compound	case	method	remark	net Si growth per cycle (400 °C) [atoms/nm²]	net Ti growth per cycle (400 °C) [atoms/nm²]
thermal ALD of TiSi2 on Si-terminated C54-TiSi2(111) from Ti(N(CH3)2)2Cl2, then SiH3CH3	doses: 10 Pa for 2 s then 100 Pa for 10 s, with 5 s purges	a mean-field microkinetic model on optB88-vdW//rev-vdW-DF2 (worse than guessing on published processes)	this model missed its lab check; growth from the precursor alone may be false; the model has no sink for the precursor's carbon, so any that stays limits growth; saturation is unsure, as dense layers rebuild the surface; no growth of TiSi2, with solid C favoured; that may be false, as this functional puts deposition too far uphill; the precursor alone deposits more if its residues can form a compound	0.00	0.00